Computed values

BeCd4STe4 (space group Imm2) by PBEsol+D3(BJ) (remark: doubtful: it includes the strain energy of another functional's geometry) => energy of mixing ΔE_mix (reference states: Be5STe4 and Cd5STe4, both in space group Imm2) 45.21 meV per atom